1. Ir (Fm3̄m, cubic), cleavage along a (111) plane doped with Fe at Ir sites, Fe coverage 3.91 atoms nm⁻² or 1 per 4 primitive 1×1 cells, no net cell charge, cleavage through a 2.22 Å interlayer gap: RPBE on rescaled r²SCAN geometries (remark: the same calculation in r2SCAN missed its lab check) change in the relaxed work of separation per Fe atom (its segregation energy from the crystal to the new surface, negative if it embrittles) 0.10 eV, relative change in the relaxed work of separation (from the pure crystal's) 1.5 %